Calculated properties

α-gallium nitride, point defect La(Ga), charge +1, 1 unpaired electron, no free-carrier scattering, averaged over directions by HSE06 (partly with r2SCAN force constants) + T-matrix and Boltzmann transport (remark: the same calculation in r2SCAN missed its lab check on dopants that give free carriers; the defect's scattering is probably a little low; leaves out scattering by the defect's spin or reorientation; rough, as its electronic state depends on the k-points) -> lattice thermal conductivity at 300 K for a defect concentration of 1 × 10¹⁷ cm⁻³ 236 W/(m K), κ_lat(300 K) at a defect concentration of 1×10¹⁸ cm⁻³ 222 W/(m K), κL at 300 K with 1 × 10¹⁹ defects/cm³ 168 W/(m K), phonon thermal conductivity at 300 K and a defect density of 1 × 10²⁰ cm⁻³ 74.2 W/(m K)
CH2OH* dissociation into CH2* + OH* on the silicon-terminated (210) surface of HfSi (b < c < a setting) by r2SCAN+rVV10//rev-vdW-DF2 (remark: not checked against measurements) -> energy of reaction with all species adsorbed separately -1.73 eV
amorphous InGaZnO_x (In/Ga/Zn molar ratio 2/1/2), O atom (bonded to 2 In and 1 Zn; 2.98 Å from the defect) at an O vacancy holding one H (charge -1; as H on metal; the missing O was bonded to 3 In and 1 Zn; nearest metals In at 1.8 Å, In at 2.2 Å, Zn at 2.2 Å, In at 2.3 Å and Zn at 3.7 Å) by r²SCAN (remark: not checked against measurements; a learned potential made the glass; it may ionize in a larger cell; metals trap two of the electrons, and in HSE06 such forms are almost never as stable as charge +1; without the cell's charged background, about 0.2 eV higher per unit of positive charge; with the core hole its sign may differ) -> initial-state O 1s core-level binding energy shift relative to the O average in the defect-free film -0.16 eV, defect-induced initial-state shift in the O 1s binding energy of the same atom 0.14 eV
clean Ir(111) surface, C atom (in C8H20N2Si; bonded to 2 H, N and C; one of 4 alike) of reacted SiH2(NEt2)2 (split into C8H20N2Si (on Ir) and 2 × H (on Ir)), coverage 0.63 per nm² by r2SCAN+rVV10 (remark: other products may be lower) -> length of the shortest carbon–hydrogen bond 1.09 Å, d_max(C–H) 1.10 Å, d(C–N) 1.47 Å, carbon–carbon bond length 1.52 Å, Δz above the uppermost heavy atom of the adsorbate-free surface 4.6 Å
Co(PF3)4(ads) on (Co,Si)-terminated CoSi(100) with P preadsorbed at 5.1 nm⁻², 1.56 nm² cell by optB88-vdW//rev-vdW-DF2 (remark: the same calculation in rev-vdW-DF2 missed its lab check on clean surfaces; the surface itself rearranges) -> E_f (vs. Co(s), HF(g), PH3(g), H2(g)) -8.40 eV
anatase cell of 16 TiO2 units with Zn occupying 1 of the Ti sites and 1 of the interstitial sites, lowest arrangement found, stress-free, space group Pmm2, the ideal anatase cell's axes a ≤ b by LDA (remark: the same calculation in PBEsol on the r2SCAN+rVV10 structure missed its lab check; functionals give different space groups) -> high-frequency dielectric constant along a 6.77, high-frequency dielectric constant along b 6.56, electronic (ion-clamped) permittivity along c 6.08
bare Ge(100), with buckled dimers (p(2×2)), C atom (in C6H18N3Ti; bonded to 3 H and N; one of 6 alike) of the adsorbed product of the step Ti(NMe2)4 → Ti(NMe2)3* + NMe2*, coverage 0.78 per nm² by PBEsol ΔSCF on r2SCAN+rVV10 geometries (remark: not checked against measurements; the product may have lower forms) -> core-level C 1s binding-energy shift relative to C bonded to 3 H and N in gaseous Ti(NMe2)4, a mean over 8 such atoms -0.27 eV
5-fold site on the ScF3(100) surface, reaction Sc* + 3 F* + 2 CF3COOH(g) → Sc vacancy + ScF(CF3COO)2(g) + 2 HF(g) at a top Sc atom (originally bonded to 5 F), 1.62 nm² cell by rev-vdW-DF2//r2SCAN+rVV10 (remark: r2SCAN+rVV10 missed its lab check on which materials etch; includes a rearrangement of the surface; the vacancy's form may be peculiar to r2SCAN+rVV10) -> energy change of the overall reaction per etched atom 4.71 eV